Simulation summary

Formula; Symmetry; Theory; Result
C28H24N2O2S; C2; r²SCAN+rVV10; "quadrupole coupling size (N) 4.75 MHz; highest NQR line (N) 3.62 MHz; field gradient Vzz (S) -28.2 ×10²¹ V/m²; field gradient's asymmetry (S) 0.59; quadrupole coupling size (S) 47.3 MHz; highest NQR line (S) 25.0 MHz"
CoRuIr2; I4/mmm; r²SCAN; "quadrupole coupling size (Ru) 11.3 MHz; highest NQR line (Ru) 3.38 MHz"
LaRuPdGe2; I-4m2; r²SCAN; "quadrupole coupling size (Ru) 59.6 MHz; highest NQR line (Ru) 17.9 MHz; field gradient Vzz (Pd) 0.05 ×10²¹ V/m²; field gradient's asymmetry (Pd) 0.00; quadrupole coupling size (Pd) 0.727 MHz; highest NQR line (Pd) 0.218 MHz"
MgPd3As; C2/m; r²SCAN; "quadrupole coupling size (As) 13.6 MHz; highest NQR line (As) 6.84 MHz"
Pt3SrBa3; R-3; r²SCAN; "quadrupole coupling size (Sr) 47.1 MHz; highest NQR line (Sr) 7.85 MHz"
Ba2AlSbTe5; Cmc21; r²SCAN+rVV10; "quadrupole coupling size (Sb) 107 MHz; highest NQR line (Sb) 32.0 MHz"
RbAg2VS4; Ama2; r²SCAN+rVV10; "quadrupole coupling size (V) 1.78 MHz; highest NQR line (V) 0.365 MHz"
AlNi2Er2; Immm; r²SCAN; "quadrupole coupling size (Al) 7.54 MHz; highest NQR line (Al) 2.13 MHz"
Ga3Y8Te4S; R-3m; r²SCAN+rVV10; "quadrupole coupling size (S) 2.60 MHz; highest NQR line (S) 1.30 MHz"
FeMn2GeN; P4/mmm; r²SCAN; "quadrupole coupling size (N) 0.280 MHz; highest NQR line (N) 0.247 MHz"
ZnNiVO4; Imma; r²SCAN+U; "quadrupole coupling size (Ni) 3.21 MHz; highest NQR line (Ni) 1.75 MHz; field gradient Vzz (V) 4.38 ×10²¹ V/m²; field gradient's asymmetry (V) 0.81; quadrupole coupling size (V) 5.50 MHz; highest NQR line (V) 1.10 MHz"
MoTi2Ge2; P4/mbm; r²SCAN; "quadrupole coupling size (Mo) 0.707 MHz; highest NQR line (Mo) 0.212 MHz; field gradient Vzz (Ge) 6.66 ×10²¹ V/m²; field gradient's asymmetry (Ge) 0.75; quadrupole coupling size (Ge) 31.6 MHz; highest NQR line (Ge) 5.02 MHz"
PtCrTi2; P4/mmm; r²SCAN; "quadrupole coupling size (Cr) 13.3 MHz; highest NQR line (Cr) 6.67 MHz"
InZrPd2; P6_3/mmc; r²SCAN; "quadrupole coupling size (Zr) 29.8 MHz; highest NQR line (Zr) 8.94 MHz; field gradient Vzz (In) 20.4 ×10²¹ V/m²; field gradient's asymmetry (In) 0.00; quadrupole coupling size (In) 382 MHz; highest NQR line (In) 63.6 MHz"
PaNiBiO6; P312; r²SCAN+U; "quadrupole coupling size (Ni) 0.675 MHz; highest NQR line (Ni) 0.337 MHz; field gradient Vzz (O) 8.36 ×10²¹ V/m²; field gradient's asymmetry (O) 0.79; quadrupole coupling size (O) 5.18 MHz; highest NQR line (O) 1.42 MHz"
CoMn2S4; C2/m; r²SCAN; "quadrupole coupling size (Mn) 3.69 MHz; highest NQR line (Mn) 1.10 MHz"
Sc3BiAsO; P21/m; r²SCAN; "quadrupole coupling size (As) 16.3 MHz; highest NQR line (As) 9.12 MHz; field gradient Vzz (O) 0.80 ×10²¹ V/m²; field gradient's asymmetry (O) 0.67; quadrupole coupling size (O) 0.495 MHz; highest NQR line (O) 0.138 MHz"
LiSrAlSb2; P3m1; r²SCAN+rVV10; "quadrupole coupling size (Sr) 1.89 MHz; highest NQR line (Sr) 0.315 MHz; field gradient Vzz (Al) -1.72 ×10²¹ V/m²; field gradient's asymmetry (Al) 0.00; quadrupole coupling size (Al) 6.10 MHz; highest NQR line (Al) 1.83 MHz"
Y3NiIn2Ga3; P-62m; r²SCAN; "quadrupole coupling size (Ga) 22.3 MHz; highest NQR line (Ga) 12.5 MHz"
C16H10ClNO2; P-1; r²SCAN+rVV10; "quadrupole coupling size (Cl) 70.6 MHz; highest NQR line (Cl) 35.5 MHz"
VNp2Cs2Se6; C2/m; r²SCAN+rVV10; "quadrupole coupling size (V) 2.39 MHz; highest NQR line (V) 0.511 MHz"
cobalt tetrachloroaluminate; C2/c; r²SCAN+U+rVV10; "quadrupole coupling size (Al) 6.22 MHz; highest NQR line (Al) 1.78 MHz"
Al6ZnPdSr2; R-3; r²SCAN; "quadrupole coupling size (Pd) 14.0 MHz; highest NQR line (Pd) 4.19 MHz; field gradient Vzz (Zn) -1.35 ×10²¹ V/m²; field gradient's asymmetry (Zn) 0.00; quadrupole coupling size (Zn) 4.00 MHz; highest NQR line (Zn) 1.20 MHz"
Ga2RuHf2; P4/mbm; r²SCAN; "quadrupole coupling size (Ru) 124 MHz; highest NQR line (Ru) 37.3 MHz; field gradient Vzz (Ga) 1.77 ×10²¹ V/m²; field gradient's asymmetry (Ga) 0.70; quadrupole coupling size (Ga) 7.31 MHz; highest NQR line (Ga) 3.94 MHz"
ZnPd3Ca2Ge4; P-4m2; r²SCAN; "quadrupole coupling size (Zn) 2.06 MHz; highest NQR line (Zn) 0.617 MHz"
Ti2NiPdCu2In2; P-4m2; r²SCAN; "quadrupole coupling size (Ni) 0.516 MHz; highest NQR line (Ni) 0.258 MHz; field gradient Vzz (Pd) -0.26 ×10²¹ V/m²; field gradient's asymmetry (Pd) 0.00; quadrupole coupling size (Pd) 4.08 MHz; highest NQR line (Pd) 1.22 MHz"
InAgRb2As2; Ibam; r²SCAN+rVV10; "quadrupole coupling size (As) 50.0 MHz; highest NQR line (As) 25.0 MHz"
ZrU2Na2S6; C2/m; r²SCAN; "quadrupole coupling size (Zr) 10.6 MHz; highest NQR line (Zr) 3.18 MHz"
K2TeI4Cl2; C2/m; r²SCAN+rVV10; "quadrupole coupling size (Cl) 33.4 MHz; highest NQR line (Cl) 16.7 MHz"
GaZnCe; P6_3/mmc; r²SCAN; "quadrupole coupling size (Ga) 10.6 MHz; highest NQR line (Ga) 5.32 MHz"
GaZnPd2Sr; I-4m2; r²SCAN; "quadrupole coupling size (Pd) 69.6 MHz; highest NQR line (Pd) 19.8 MHz; field gradient Vzz (Zn) 2.23 ×10²¹ V/m²; field gradient's asymmetry (Zn) 0.00; quadrupole coupling size (Zn) 6.57 MHz; highest NQR line (Zn) 1.97 MHz"
Pt2InGa; P21/m; r²SCAN; "quadrupole coupling size (Ga) 20.7 MHz; highest NQR line (Ga) 10.4 MHz"